Calculations on an O atom (bonded to 2 In, 1 Ga and 1 Zn; to 3 In and 1 Ga without the defect; 2.97 Å from the defect) at an O vacancy holding one H (charge +1; as H on metal; the missing O was bonded to 1 In, 2 Ga and 1 Zn; nearest metals Zn at 2.0 Å, Ga at 2.2 Å, In at 2.3 Å, Zn at 3.3 Å and Ga at 3.4 Å) in InGaZnO4 in the amorphous phase with DFT-r2SCAN (remark: not checked against measurements; a learned potential made the glass; includes a lasting rearrangement of the glass; without the cell's charged background, about 0.2 eV higher per unit of positive charge; with the core hole its sign may differ) yield an initial-state chemical shift of the O 1s binding energy from its mean in the defect-free film of -0.06 eV and an O 1s binding energy shift without final-state effects, relative to the same atom in the absence of the defect of -0.11 eV.

Calculations on a gain peak (mostly the O-H stretch of weakly hydrogen-bonded OH bonded to Si) in the infrared difference spectrum (after less before, reacting groups only, field normal to the surface, 20 cm-1 line width) of the step O-H* + Si2Cl6 → O-Si(SiCl3)Cl2* + HCl (SiCl3 = trichlorosilyl) on a-SiO2 terminated by OH at an areal density of 4.1 nm⁻² (supercell cross-section 1.5 nm²) with r²SCAN+rVV10 (remark: not checked against measurements; one small patch, and a learned potential made the glass; the product may have lower forms) yield a gain in integrated IR intensity per cell, taken as that of one line of matching height of 25 km/mol.

Calculations on CHCHCCH2O_ads on ruthenium (10-15) with optB88-vdW//rev-vdW-DF2 (remark: the same calculation in rev-vdW-DF2 missed its lab check) yield a formation energy (gas-phase references: CH4, H2O, H2) of 2.94 eV.

Calculations on one N2 molecule in amorphous HfO2 (at one cell's bottleneck, centred 1.59 Å from the nearest atom of the undisturbed glass, closest contact N to Hf 2.22 Å, at the transition state) with r²SCAN+rVV10 (remark: a learned potential made the glass; bonds of the glass change; for the intact gas, which may also react with the glass; the gas only turns or shifts at the saddle; a lower path may be missing) yield a q_Bader(molecule) of -0.16 e, a bond length r of the molecule of 1.109 angstrom, a largest shift in position of a host atom of 1.49 angstrom and a strain energy stored in the glass of 3.17 eV.

Calculations on polar orthorhombic (Pca21) ZrO2 with Y on 12.5% of the cation sites and compensating vacancies on 3.12% of the O sites ((111) film at +2% biaxial strain, one quasi-random Zr28Y4O62 cell, single domain, axis 1 the long one and 3 along the polarization as counted from fluorite) with r²SCAN+rVV10 (remark: not checked against measurements; the polar phase is strongly distorted; a more distorted form of the stress-free polar phase is lower) yield a C44 of 51 GPa, a C55 of 34 GPa and a C66 of 73 GPa.

With r²SCAN+rVV10, we obtain for the reaction [C5H7O2]* + HfCpCl3 → Cl* + [C5H7O2]Hf(C5H5)Cl2 (HfCpCl3 = trichloro(cyclopentadienyl)hafnium) at a full inhibitor layer of acetylacetone (enol) (bound by Hacac + NH2* → C5H7O2* + NH3; 3.4 per nm²), less one molecule per cell, on amorphous Si3N4 surface with 4.3 NH2 nm⁻² and 4.3 NH nm⁻² (simulation cell cross-section 1.16 nm²) (remark: not checked against measurements; its edge-sharing tetrahedra may be unusually reactive; one patch of a glass that a learned potential made; the slab has a lower form) an E_TS relative to the separated reactants of 1.30 eV, an activation barrier relative to the adsorbed state of 2.35 eV, a ΔE, separated reactants → adsorbed products of -1.07 eV and a net reaction energy with reactants and products at infinite separation of -0.16 eV.

With r²SCAN+rVV10, we obtain for hydroxylated α-Al2O3(0001) with 15.3 bridge-bonded OH per nm², after HF adsorption of 2.9 per nm² (1.37 nm^2 surface supercell) (remark: a rebuilt layer, which a real surface needn't reach) a valence band maximum of the slab's upper half relative to vacuum of -6.52 eV and a lowest unoccupied eigenvalue of the upper half of the slab, aligned to the vacuum level of -0.82 eV.

With r²SCAN+rVV10, we obtain for the reaction SiH3CH3(g) → SiH3* + CH3* (dissociative adsorption) at two neighbouring rebonded atoms at a step's foot (bare Si and bare Si) on otherwise H-saturated Si(001)(2×1) containing rebonded SB steps (periodic surface cell, 4.73 nm²) (remark: this method missed its lab check on barriers) an E_a from the adsorbed state of 1.01 eV, an E_TS relative to separated reactants of 0.70 eV, an energy barrier of the reverse step of 3.20 eV and an overall energy barrier (largest rise from any state to a later one) of 1.01 eV.

Calculations on B at the Σ5 (210)/[001] symmetric tilt GB in body-centred cubic W (solute coverage of one atom per 0.90 nm²) with DFT-PBEsol (remark: the same calculation in r2SCAN missed its lab check) yield a solute binding energy at the most stable site relative to an interstitial site in bulk W, negative if bound of -4.16 eV.

Calculations on an N dangling bond (backed by two Si and one Ga) near the interface of Si3N4 on the polar faces of Al0.25Ga0.75N (1.1 Å into the amorphous Si3N4 from interface 1, the metal face, (0001), of Al0.25Ga0.75N against Si3N4, total charge 0, reaction: N-H + H′2 → N-H′ + HH′) with DFT-HSE06 (remark: one path at one site in one model; an end point may not be fully relaxed; the path dips below its start; not checked against measurements) yield a reaction energy of -0.20 eV.